Within r2SCAN+rVV10 shifted to the HSE06 gap, C₈H₁₈N₄O₃ (C2/c) is found to have a refractive index n at 58° from [100] (λ = 589 nm) of 1.63, a refractive index n_b at 589 nm of 1.64 and a n at 589 nm along the indicatrix axis 32° from the crystallographic c axis of 1.66.

Within r2SCAN+rVV10 shifted to the HSE06 gap, Rb2Ag2SnCl6 (C2/m) is found to have a refractive index n_b at 589 nm of 1.93, a n at 589 nm along the indicatrix axis 3° from the crystallographic c axis of 1.93 and a principal refractive index at 589 nm (axis close to the bc-plane normal) of 2.05.

Within r2SCAN shifted to the HSE06 gap, Ag2AlSbS4 (P1) is found to have a n at 589 nm along the indicatrix axis 36° from the crystallographic c axis of 2.84, a refractive index n at 51° from [100] (λ = 589 nm) of 2.91 and a refractive index at 589 nm in a direction 49° from the b axis of 3.39.

C₂₈H₂₉NO₅ (P1) was studied in r2SCAN+rVV10 shifted to the HSE06 gap, where its refractive index n at 51° from [100] (λ = 589 nm) equals 1.67, its n at 589 nm along the indicatrix axis 8° from the crystallographic c axis equals 1.74 and its refractive index at 589 nm in a direction 28° from the b axis equals 1.82.

LaY₃N₄ (lanthanum yttrium nitride) (P2/c) was studied in r2SCAN shifted to the HSE06 gap, where its refractive index n at 40° from [100] (λ = 589 nm) equals 2.82, its refractive index n_b at 589 nm equals 2.82 and its n at 589 nm along the indicatrix axis 20° from the crystallographic c axis equals 2.88.

Sr3CoRuO6 (C2/c) was studied in r2SCAN+U shifted to the HSE06 gap, where its n at 589 nm along the indicatrix axis 48° from the crystallographic c axis equals 2.13, its refractive index at 589 nm in a direction 42° from the b axis equals 2.21 and its refractive index n at 35° from [100] (λ = 589 nm) equals 2.38.

manganese(III) fluoride (P1̄) was studied in r2SCAN+U shifted to the HSE06 gap, where its refractive index n at 39° from [100] (λ = 589 nm) equals 1.78, its refractive index at 589 nm in a direction 38° from the b axis equals 1.89 and its RI at 589 nm (close to the ab-plane normal) equals 2.11.

Within r2SCAN shifted to the HSE06 gap, SrPuO3 (Pnma) is found to have an a-axis refractive index at 589 nm of 2.23, a refractive index n_b at 589 nm of 2.17 and a n_c(589 nm) of 2.19.

Within r2SCAN shifted to the HSE06 gap + spin-orbit coupling, NaPbInF₆ (sodium lead indium fluoride) (P4₂nm) is found to have a refractive index at 589 nm (E ⊥ c) of 1.57 and a n_c(589 nm) of 1.61.

Within r2SCAN shifted to the HSE06 gap, Ca3BN3 (P63/m) is found to have a refractive index at 589 nm (E ⊥ c) of 2.60 and a n_c(589 nm) of 2.10.

Ba₈Bi₄O₁₇ (barium bismuth oxide) (Cm) was studied in r2SCAN shifted to the HSE06 gap, where its refractive index n_b at 589 nm equals 2.34, its n at 589 nm along the indicatrix axis 16° from the crystallographic c axis equals 2.56 and its refractive index n at 33° from [100] (λ = 589 nm) equals 2.54.

Within r2SCAN+rVV10 shifted to the HSE06 gap, Cs₃Ac₂NpTe₆ (cesium actinium neptunium telluride) (C2/m) is found to have a RI at 589 nm (close to the ab-plane normal) of 2.37, a refractive index n_b at 589 nm of 2.51 and a refractive index n at 3° from [100] (λ = 589 nm) of 2.59.

Within r2SCAN+rVV10 shifted to the HSE06 gap, C₁₀H₁₁Br₂CuNO₅S (P1̄) is found to have a n at 589 nm along the indicatrix axis 47° from the crystallographic c axis of 1.58, a refractive index at 589 nm in a direction 16° from the b axis of 1.90 and a n at 589 nm along the indicatrix axis 45° from the crystallographic c axis of 1.99.

Cs₂SrCo₃F₁₂ (cesium strontium cobalt fluoride) (C2/m) was studied in r2SCAN+U shifted to the HSE06 gap, where its refractive index at 589 nm in a direction 45° from the b axis equals 1.50, its refractive index at 589 nm in a direction 46° from the b axis equals 1.60 and its refractive index n at 7° from [100] (λ = 589 nm) equals 1.63.

Within r2SCAN+rVV10 shifted to the HSE06 gap, ISeTb (Pmmn) is found to have an a-axis refractive index at 589 nm of 2.48, a refractive index n_b at 589 nm of 2.49 and a n_c(589 nm) of 2.34.

BaCuF₆ (barium copper fluoride) (P1̄) was studied in r2SCAN shifted to the HSE06 gap, where its n at 589 nm along the indicatrix axis 34° from the crystallographic c axis equals 2.02, its refractive index n at 40° from [100] (λ = 589 nm) equals 2.19 and its refractive index at 589 nm in a direction 39° from the b axis equals 2.65.

Na₂PtO₂ (sodium platinum oxide) (Immm) was studied in r2SCAN shifted to the HSE06 gap, where its a-axis refractive index at 589 nm equals 2.26, its refractive index n_b at 589 nm equals 2.09 and its n_c(589 nm) equals 2.08.

C₁₁H₁₁BrO₂S (P1̄) was studied in r2SCAN+rVV10 shifted to the HSE06 gap, where its refractive index n at 36° from [100] (λ = 589 nm) equals 1.59, its refractive index at 589 nm in a direction 33° from the b axis equals 1.81 and its n at 589 nm along the indicatrix axis 26° from the crystallographic c axis equals 2.00.

N₂SZr₂ (P6₃/mmc) was studied in r2SCAN shifted to the HSE06 gap, where its refractive index at 589 nm (E ⊥ c) equals 2.99 and its n_c(589 nm) equals 2.97.

Within r2SCAN shifted to the HSE06 gap, Li₂Sr₂ZrS₅ (lithium strontium zirconium sulfide) (C2/m) is found to have a refractive index n at 20° from [100] (λ = 589 nm) of 2.39, a refractive index n_b at 589 nm of 2.59 and a n at 589 nm along the indicatrix axis 50° from the crystallographic c axis of 2.60.

RbK2HoV2O8 (P-3m1) was studied in r2SCAN shifted to the HSE06 gap, where its refractive index at 589 nm (E ⊥ c) equals 1.84 and its n_c(589 nm) equals 1.91.

Within r2SCAN+rVV10 shifted to the HSE06 gap, BaLa₂S₄ (barium lanthanum sulfide) (Pnma) is found to have an a-axis refractive index at 589 nm of 2.50, a refractive index n_b at 589 nm of 2.51 and a n_c(589 nm) of 2.50.

Within r2SCAN+rVV10 shifted to the HSE06 gap, SiS2 (P21/c) is found to have a refractive index n at 8° from [100] (λ = 589 nm) of 2.15, a refractive index n_b at 589 nm of 2.27 and a RI at 589 nm (close to the ab-plane normal) of 2.30.

Within r2SCAN+rVV10 shifted to the HSE06 gap, Br₇Ge₂Tl₃ (I4/mmm) is found to have a refractive index at 589 nm (E ⊥ c) of 2.88 and a n_c(589 nm) of 2.81.